Calculated properties

According to PW6B95-D3(BJ) on a saddle from the learned potential OrbMol-v2, the gas-phase ligand-exchange reaction CuI + TiCl4 → CuCl + TiCl3I (remark: not checked against measurements; DFT didn't confirm this saddle) has an electronic energy of the transition state for step 1 of 2 on the singlet pathway relative to the separated reactants of -59.1 kJ/mol.
According to PW6B95-D3(BJ) on a saddle from the learned potential OrbMol-v2, the gas-phase insertion pathway from RuOF4 + SiCl2 to RuO(SiCl2F)F3 (remark: not checked against measurements; DFT didn't confirm this saddle) has an electronic energy of the singlet transition state relative to the separated reactants of -4.8 kJ/mol.
At the ωB97M-V on a saddle from the learned potential OrbMol-v2 level, the gas-phase oxidative addition MoCl4 + Cl2 → MoCl6 (remark: not checked against measurements; DFT didn't confirm this saddle) shows an electronic energy of the singlet transition state relative to the separated reactants of 90.6 kJ/mol.